[HSE12] cubic HgCu₂Zr [Fm3̄m, No. 225]: volume per atom = 16.1 Å³/atom
[r²SCAN+SOC] Sr2Au [Pnnm]: calculated VBM–CBM gap = 0.00 eV
[r²SCAN+D3(BJ)] monoclinic VYOSe₂ [C2/m, No. 12], at 5 GPa: volume per atom = 16.9 Å³/atom
[PET-OMat-S (machine-learned potential)] ScIrCoIn [F-43m]: bulk modulus B = 153 GPa
[PET-OMat-S (machine-learned potential)] trigonal Ga₂CuPd₂Sc [P3̄m1, No. 164]: volume per atom = 15.9 Å³/atom
[DFT-PBEsol] hexagonal Cu₂ScMg [P6₃/mmc, No. 194]: bulk modulus B = 88 GPa
[OFR2] cubic SnIrNb₆ [Pm3̄, No. 200]: formation energy from the elements = -0.29 eV per atom
[DFT-r2SCAN] trigonal ordered Cd₀.₅Zn₀.₅S [P3m1, No. 156]: total-energy difference E − E_P63mc = 0.68 meV per atom
[MACE-MPA-0 (machine-learned potential)] Cd2Al2O5 [R3m] (remark: without LO-TO splitting): highest optical phonon frequency at Γ = 607 cm^-1
[DFT-HSE06] hexagonal SrHOBr [P6₃mc, No. 186]: lowest optical-branch frequency at the BZ center (negative for an imaginary mode) = 35.05 cm^-1
[DFT (LDA)] tetragonal FeKI₄ [P4̄, No. 81]: total magnetic moment per atom = 0.00 μB/atom
[GLLB-SC] half-Heusler SnRhTa: calculated VBM–CBM gap = 1.64 eV
[DFT-PBEsol] tetragonal PdMoTa₂ [P4/mmm, No. 123]: mean density of states in a window of roughly ±0.2 eV centred on EF = 0.813 states/eV per atom, mean Fermi velocity ⟨vF⟩ = 4.291 10⁵ m/s, shear modulus (VRH average) = 75.59 GPa, Hill Young's modulus EH = 204.5 GPa, single-crystal elastic constant C11 = 345.3 GPa, single-crystal elastic constant C12 = 189.8 GPa
[DFT-r2SCAN] orthorhombic GaMg [Cmmm, No. 65] (remark: doubtful): Drude ħω_p (rms average over x, y and z) = 8.277 eV, direction-averaged ρλ = 9.933 10⁻¹⁶ Ω m²
[PBEsol+DMFT] tetragonal NiBaPF [P4/nmm, No. 129], +0.8% biaxial strain in the (001) plane: largest screened d-shell local moment in the paramagnetic phase = 0.028 μ_B, largest equal-time local magnetic moment of any d shell = 0.917 μ_B, mass enhancement m*/m = 1.115
[DFT-HSE06] Cu3Au-type Ir₃Ti, +1% biaxial strain in the (111) plane: lowest optical-branch frequency at the BZ center (negative for an imaginary mode) = 125.6 cm^-1